Computed values

interstitial H at the coherent interface of C54 TiSi2(001) with O-terminated α-quartz SiO2(0001), one solute atom per 0.59 nm², matched at 1:1 surface cells, rotated by 0.1°, SiO2 strained by -2.9% and -3.4%, with a the shortest axis and c the longest | r²SCAN (remark: not checked against measurements; an idealized interface, with no sites tried inside the SiO2; the fracture surfaces are metastable; the host has moments that may be an artifact; the conductor would break within itself first; the bare oxygen-rich face may have a lower form) | E_FS^seg, bulk TiSi₂ interstitial site to TiSi₂ fracture surface (negative if bound): -1.60 eV